DFT results

formula, space group, theory, density [g/cm³], mean distance to the nearest neighbour [Å], lattice constant a [Å], lattice constant c [Å], mean distance from the Y site to its 6 nearest neighbours [Å]
AlYSc₂N₄, No. 123, PBEsol, 4.721, 2.093, 3.230, 8.827, 2.327